Simulation summary

| Crystal | Space group | Functional | Volume [Å³ per atom] |
|---|---|---|---|
| CFN | P4/nmm | r²SCAN+rVV10 | 16.5 |